First-principles data

a-InGaZnO4 (cooling rate 270 K/ps), O atom (neighbours Ga at 1.99 Å (which has 5 O), In at 2.06 Å (4 O), In at 2.07 Å (5 O); 3.16 Å from the defect) at an O vacancy (charge 0; the missing O was bonded to 2 In, 1 Ga and 1 Zn; nearest metals Zn at 1.8 Å, In at 1.9 Å, In at 2.7 Å, Ga at 3.3 Å and Ga at 3.5 Å); DFT (r2SCAN) (remark: not checked against measurements; a learned potential made the glass; includes a lasting rearrangement of the glass; with the core hole its sign may differ); initial-state O 1s binding-energy shift (relative to its element's mean in the defect-free film): 0.01 eV; initial-state O 1s binding-energy shift (relative to the same atom without the defect): -0.46 eV